Calculated properties

Ag12AlSiSb2 [No. 42] by GGA-PBE (remark: doubtful: it includes the strain energy of another functional's geometry) => ΔH_mix relative to Ag6SiSb (Pmm2) and Ag6AlSb (Pmm2) -0.180 meV per atom